CCSD(T) with measured sublimation enthalpies and rev-vdW-DF2's formation energy of the solid predicts that 5 Ti(C6H6)2(g) + 6 Si2Cl6(g) → Ti5Si3(s) + 10 C6H6(g) + 9 SiCl4(g) has an enthalpy of reaction at 298 K of -6.64 eV.